Calculated properties

Crystal  Space group  Case  Theory  Remark  Result
HfOSe  P4/nmm  -2.25% (110) biaxial strain  hybrid DFT (HSE06)  -  out-of-plane strain normal to (110) 1.484 %
V2Fe2Co3  R3m  -  DFT (r2SCAN)  -  E_f 0.09 eV/atom
Ru2Pt4CoCu  C222  -  DFT (PBEsol)  -  average volume per atom 13.6 Å^3/atom
Pt2Ge3Se5  R-3m  at 12 GPa  DFT (PBEsol)  doubtful  average DOS within approximately ±0.2 eV of the Fermi level 0.393 states/eV per atom
SrHfS3  R-3  -  vdW-DF2  -  calculated lowest direct band-gap energy E_dir 2.496 eV
BaSeP2O8  C2/m  -4.5% (001) biaxial strain  DFT (r2SCAN)  -  calculated energy gap 3.00 eV
Rh6CoNiAl8  I4/mmm  +3% (001) biaxial strain  hybrid DFT (HSE06)  -  calculated energy gap 0.00 eV
Ag3AsSe3  R3c  -  DFT (PBEsol)  -  conduction-band effective mass 0.38 m₀
C6H8B2O4  P-1  +1.2% biaxial strain in the (010) plane  rVV10  -  E_strained − E_unstrained 0.276 meV per atom; avg. in-plane stress (+ = tension) 0.387 GPa
La3Ni2O7  I4/mmm  -  optB88-vdW  -  net spin moment 0.05 μ_B/atom
Cd2GePbP4  I-4  -  DFT (r2SCAN)  -  E_f -0.07 eV/atom
Hf2NbVO8F2  Cm  -  HSE12s  -  calculated energy gap 5.00 eV